When As3 Sb1 Si3 (space group C2/m, No. 12) is calculated with r2SCAN+D4, the D_calc is 4.22 g/cm3 and the formation energy ΔEcp relative to the most competing phases is 23 meV per atom. When Cu1 Os15 (space group P6̄m2, No. 187) (spin polarisation off) is calculated with r2SCAN, the D_calc is 21.75 g/cm3, the cohesive energy per atom is 7.67 eV/atom and the electronic DOS g(EF) is 0.856 per eV per atom. We ran r2SCAN+rVV10 on KNaMgSnSe4 (space group P2/c) and found that its D_calc is 4.39 g/cm3, its formation energy ΔEcp relative to the most competing phases is 24 meV per atom and its cohesive energy per atom is 3.38 eV/atom. We ran r2SCAN on Ge1 Sc4 Se2 (space group Cmcm, No. 63) and found that its D_calc is 4.59 g/cm3, its formation energy ΔEcp relative to the most competing phases is 80 meV per atom, its cohesive energy per atom is 4.90 eV/atom and its electronic DOS g(EF) is 0.65 per eV per atom. We ran r2SCAN on B2 P1 Re1 W4 (space group I4/mcm, No. 140) and found that its D_calc is 16.47 g/cm3, its cohesive energy per atom is 7.09 eV/atom and its electronic DOS g(EF) is 0.584 per eV per atom. When ordered Hf₀.₅Ti₂.₅C₂N (space group P3m1, No. 156) is calculated with r2SCAN, the D_calc is 6.62 g/cm3, the formation energy ΔEcp relative to the most competing phases is 33 meV per atom, the cohesive energy per atom is 7.14 eV/atom and the electronic DOS g(EF) is 0.21 per eV per atom. We ran r2SCAN on LaCu3As2 (space group P-3m1) and found that its D_calc is 7.63 g/cm3, its formation energy ΔEcp relative to the most competing phases is 65 meV per atom, its cohesive energy per atom is 4.16 eV/atom and its electronic DOS g(EF) is 0.03 per eV per atom. We ran r2SCAN on LaCoO3 (space group P63/mmc) (no spin) and found that its D_calc is 7.33 g/cm3 and its cohesive energy per atom is 5.96 eV/atom. In the lab, LaCoO3 (R-3c) shows a density of 7280 kg/m³ (298 K, theoretical density from lattice constants). When Co1 La3 O12 Sr1 Ti3 (space group P1, No. 1) is calculated with r2SCAN, the D_calc is 6.14 g/cm3, the formation energy ΔEcp relative to the most competing phases is 49 meV per atom, the cohesive energy per atom is 6.67 eV/atom and the electronic DOS g(EF) is 0.13 per eV per atom. We ran r2SCAN+rVV10 on CaIn2S4 (space group I-4) and found that its D_calc is 3.74 g/cm3 and its cohesive energy per atom is 4.00 eV/atom. Experiment gives CaIn2S4 (spinel, Fd-3m) a density of 4.1 g/cm³. When YPt3Be2 (space group P6/mmm) is calculated with r2SCAN, the D_calc is 12.87 g/cm3, the formation energy ΔEcp relative to the most competing phases is -43 meV per atom, the cohesive energy per atom is 5.84 eV/atom and the electronic DOS g(EF) is 0.23 per eV per atom. When K1 La12 O24 Sn2 V1 (space group R3, No. 146) is calculated with r2SCAN, the D_calc is 5.68 g/cm3 and the formation energy ΔEcp relative to the most competing phases is 112 meV per atom. We ran r2SCAN on Ca2 Mn1 N3 (space group C2/c, No. 15) and found that its D_calc is 3.65 g/cm3 and its cohesive energy per atom is 4.61 eV/atom. When Ga1 Ge1 Mn1 (space group P4/nmm, No. 129) is calculated with r2SCAN, the D_calc is 6.75 g/cm3, the formation energy ΔEcp relative to the most competing phases is 41 meV per atom, the cohesive energy per atom is 3.43 eV/atom and the electronic DOS g(EF) is 0.43 per eV per atom. When corundum-type V2O3 (space group R-3c) is calculated with r2SCAN, the D_calc is 5.02 g/cm3, the formation energy ΔEcp relative to the most competing phases is -38 meV per atom and the cohesive energy per atom is 6.23 eV/atom. Experiment gives it a density of 4.87 g/cm³ (corundum, given as specific gravity) and a cohesive energy of 6.21 eV per atom (heats of formation). We ran r2SCAN on Al23 Ge6 O48 Ru1 (space group Pm, No. 6) and found that its D_calc is 4.10 g/cm3, its formation energy ΔEcp relative to the most competing phases is 59 meV per atom and its cohesive energy per atom is 6.03 eV/atom. When BiInF6 (space group R-3) is calculated with r2SCAN+rVV10, the D_calc is 5.81 g/cm3, the formation energy ΔEcp relative to the most competing phases is 76 meV per atom and the cohesive energy per atom is 3.99 eV/atom. When Co2MnGe (space group Fm-3m) is calculated with r2SCAN, the D_calc is 8.88 g/cm3, the formation energy ΔEcp relative to the most competing phases is -44 meV per atom, the cohesive energy per atom is 4.40 eV/atom and the electronic DOS g(EF) is 0.31 per eV per atom. When CuInSe2 (space group Pmc21) is calculated with r2SCAN+rVV10, the D_calc is 5.77 g/cm3, the formation energy ΔEcp relative to the most competing phases is 8 meV per atom, the cohesive energy per atom is 3.57 eV/atom and the electronic DOS g(EF) is 0.00 per eV per atom. Experimentally, CuInSe2 (I-42d) has a density of 5.65 g/cm³ (298 K) and a cohesive energy of 3.239 eV per atom (heat of atomization). When Cu4 O5 S4 Sr3 Tc2 (space group C2/m, No. 12) is calculated with r2SCAN, the D_calc is 5.53 g/cm3, the formation energy ΔEcp relative to the most competing phases is 69 meV per atom and the cohesive energy per atom is 4.83 eV/atom. We ran r2SCAN+rVV10 on Mg3In2Ge3Te9 (space group P3m1) and found that its D_calc is 5.41 g/cm3, its cohesive energy per atom is 3.05 eV/atom and its electronic DOS g(EF) is 0.273 per eV per atom. We ran r2SCAN+U+rVV10 on Cu1 La2 O4 (space group Cmce, No. 64) and found that its D_calc is 7.12 g/cm3 and its formation energy ΔEcp relative to the most competing phases is 12 meV per atom. In experiments on it, the density is 7.03 g/cm³ (single crystal, annealed in N2). When Cd2 F6 Hg1 (space group P3̄m1, No. 164) is calculated with r2SCAN+rVV10, the D_calc is 7.51 g/cm3, the formation energy ΔEcp relative to the most competing phases is 5 meV per atom and the cohesive energy per atom is 3.20 eV/atom. We ran HSEsol on In1 Mg6 Se7 Te7 Zn7 (space group P1, No. 1) and found that its D_calc is 4.69 g/cm3 and its formation energy ΔEcp relative to the most competing phases is 66 meV per atom. When Ni4 Pd1 (space group Immm, No. 71) is calculated with r2SCAN, the D_calc is 9.84 g/cm3, the formation energy ΔEcp relative to the most competing phases is 42 meV per atom, the cohesive energy per atom is 4.51 eV/atom and the electronic DOS g(EF) is 1.20 per eV per atom. We ran r2SCAN+rVV10 on C1 Cd1 I2 O2 (space group P1̄, No. 2) and found that its D_calc is 4.39 g/cm3 and its cohesive energy per atom is 3.96 eV/atom. We ran r2SCAN+rVV10 on Al2 As1 Cs2 Rb1 Se3 (space group Pnma, No. 62) and found that its D_calc is 4.03 g/cm3, its formation energy ΔEcp relative to the most competing phases is 22 meV per atom and its cohesive energy per atom is 3.56 eV/atom. When Br1 Ge5 Y3 (space group I4̄m2, No. 119) is calculated with r2SCAN+rVV10, the D_calc is 5.99 g/cm3, the formation energy ΔEcp relative to the most competing phases is 42 meV per atom, the cohesive energy per atom is 4.78 eV/atom and the electronic DOS g(EF) is 0.33 per eV per atom. When La1 N3 O2 P2 (space group P2₁/c, No. 14) is calculated with r2SCAN, the D_calc is 4.55 g/cm3, the formation energy ΔEcp relative to the most competing phases is -74 meV per atom and the cohesive energy per atom is 5.73 eV/atom. We ran r2SCAN on Zr2N2Te (space group P-3m1) and found that its D_calc is 6.69 g/cm3, its formation energy ΔEcp relative to the most competing phases is 5 meV per atom, its cohesive energy per atom is 6.29 eV/atom and its electronic DOS g(EF) is 0.11 per eV per atom. When CsNaO (space group P213) is calculated with PBEsol, the D_calc is 4.49 g/cm3 and the formation energy ΔEcp relative to the most competing phases is 27 meV per atom. When Ge10 Si9 W10 (space group Amm2, No. 38) is calculated with r2SCAN, the D_calc is 10.73 g/cm3, the formation energy ΔEcp relative to the most competing phases is 55 meV per atom, the cohesive energy per atom is 5.63 eV/atom and the electronic DOS g(EF) is 0.14 per eV per atom.